Computed values

Within r2SCAN+rVV10, the reaction Ru(tmm)(CO)3 → Ru(tmm)(CO)2* + CO* (Ru(tmm)(CO)3 = tricarbonyl(trimethylenemethane)ruthenium) at a full inhibitor layer of dichlorodimethylsilane (bound by SiMe2Cl2 → SiC2H5Cl2* + ½ H2; 2.5 per nm²), less one molecule per cell, on bare Ru(0001) (1.57 nm² cell) (remark: the inhibitors move aside, over an unknown barrier) is found to have a shorter of the two reacting Ru-C distances at the TS of 1.92 Å, a longer forming-or-breaking Ru-C distance at the TS of 2.24 Å and a reacting Ru–Ru distance in the transition state of 2.72 Å.
The reaction Ru(PhEt)(Et-chd·H)* + H2 → RuH(PhEt)(Et-chd·H)* + H* (with that H on an atom that held the fragment) on β-Si3N4(0001) with 6.0 OH and 6.0 NH per nm², carrying the product of O-H* + Ru(PhEt)(Et-chd) → O-Ru(PhEt)(Et-chd·H)* (1.50 nm² cell) was studied in r2SCAN+rVV10 (remark: the slab has a lower form), where its H–O separation at the saddle point for the bond that forms equals 1.90 Å, its Ru–H separation at the saddle point for the bond that forms equals 2.33 Å, its H-H distance at the transition state, for a bond that the reaction breaks equals 0.77 Å and its lower limit on the imaginary-mode wavenumber at the TS equals 327 cm⁻¹.